Q: What does r²SCAN+D4 give for silicon monoselenide (Pnma, No. 62)?
A: The bulk modulus is 24 GPa.

Task: estimate the PBEsol result for NiAs-type PtSb.
Answer: bulk modulus 142 GPa